Calculated properties

formula & space group & case & functional & remark & result \\
\hline
monoclinic zirconium tin antimonide Zr$_5$SnSb$_2$ & C2/c, No. 15 & substitutional zinc on the tin site, 1 of 4 replaced & DFT-r2SCAN & - & cell length a 12.53 Å; length of lattice vector b 11.20 Å; cell parameter along the c axis 5.626 Å; doped-site bond distance d$_{avg}$, averaged over the 10 nearest neighbours 2.891 Å; relative variation of the volume per atom -1.192 % \\
La8As4PSe3 & R-3m & Y substituting for La (next to 3 As and 3 Se), 1 in 16 & mBEEF & doubtful: it includes the strain energy of another functional's geometry & substitutional energy 0.26 eV \\